First-principles data

TASK predicts that dolomite-type BaTiB2O6 has an excess of the minimum direct energy gap over Eg (DFT, TASK functional) of 0.03 eV.